GGA-PBE run on HfZrO4 [P-4m2, no. 115], (001) biaxial strain, ε = -0.75% finished: unit-cell edge length a = 3.578 Å, lattice constant c = 5.272 Å, crystal density = 8.208 g/cm3, average distance from each atom to its closest neighbor = 2.064 Å, shortest O–neighbor distance in the first coordination shell = 2.059 Å, longest O–X distance (X = first-shell neighbor) = 2.070 Å
GGA-PBEsol run on W2MoSi6 [C222, no. 21], (001) biaxial strain, ε = +3% finished: unit-cell edge length a = 4.713 Å, length of lattice vector b = 8.171 Å, lattice constant c = 6.475 Å, crystal density = 8.419 g/cm3, average distance from each atom to its closest neighbor = 2.543 Å, shortest W–neighbor distance in the first coordination shell = 2.560 Å
GGA-PBE run on Co4AgCu3 [I4/mmm, no. 139], +0.8% uniaxial strain parallel to [001] finished: unit-cell edge length a = 3.542 Å, lattice constant c = 15.60 Å, crystal density = 9.065 g/cm3, average distance from each atom to its closest neighbor = 2.505 Å, shortest Cu–neighbor distance in the first coordination shell = 2.505 Å, longest Cu–X distance (X = first-shell neighbor) = 2.701 Å
GGA-PBEsol run on Sr2ZrSnS6 [P-3m1, no. 164], under an applied pressure of 4.5 GPa finished: unit-cell edge length a = 6.542 Å, lattice constant c = 5.861 Å, crystal density = 4.414 g/cm3, average distance from each atom to its closest neighbor = 2.635 Å, avg. NN distance at the Zr site (6 neighbors) = 2.526 Å
GGA-PBEsol run on Hg2Zn2SeSTe2 [P3m1, no. 156] finished: unit-cell edge length a = 4.264 Å, lattice constant c = 13.95 Å, crystal density = 6.792 g/cm3, average distance from each atom to its closest neighbor = 2.499 Å
r²SCAN run on In5Ga3P3Sb5 [Pm, no. 6], (100) biaxial strain, ε = +2.4% finished: unit-cell edge length a = 7.412 Å, length of lattice vector b = 4.449 Å, lattice constant c = 14.79 Å, crystal density = 5.153 g/cm3, average distance from each atom to its closest neighbor = 2.600 Å, shortest In–neighbor distance in the first coordination shell = 2.610 Å
GGA-PBEsol run on Cu2InGaSe4 [I-4] finished: unit-cell edge length a = 5.655 Å, lattice constant c = 11.34 Å, crystal density = 5.746 g/cm3, average distance from each atom to its closest neighbor = 2.417 Å
PBE+D3(BJ) run on AlBN2 [P-6m2, no. 187] finished: unit-cell edge length a = 2.871 Å, crystal density = 2.237 g/cm3, average distance from each atom to its closest neighbor = 1.657 Å